{"formula": "Ti substituting for Cu at the (211) twin boundary in θ-CuAl2", "case": "areal solute density 1.36 atoms/nm²", "xc": "DFT (r2SCAN)", "remark": "not checked against measurements; may include another fault beside the boundary; a lower, rearranged form isn't counted", "minimum E_seg with respect to an equivalent bulk CuAl2 site (negative if bound) [eV]": -0.73}